DD-r²SCANH with spin-orbit coupling predicts that tetragonal Li4UO5 in I4/m has a calculated energy gap of 4.62 eV.
HSE06 gives tetragonal Na2HgSnS4 in I-4 a calculated energy gap of 2.57 eV.
r2SCAN predicts that tetragonal RbLiZnO2 in I-4m2 has a calculated energy gap of 2.87 eV.
HSE06 gives cubic Li2InAs in Fm-3m a calculated energy gap of 0.00 eV.